Task: estimate the RPBE//rev-vdW-DF2 result for Al(CH3CH(CH2)CH3)(acac) adsorbed on Al/Rh-terminated RhAl(110) (acac: acetylacetonate) (remark: the same calculation in rev-vdW-DF2 missed its lab check).
Answer: reaction energy to form it from solid aluminum and gaseous CH4, H2O and H2 7.78 eV